vdW-DF-C09 predicts that rhombohedral LaYSc2O6 in R32, #155 (remark: doubtful: it includes the strain energy of another functional's geometry) has an enthalpy of formation of -3.9 eV atom⁻¹.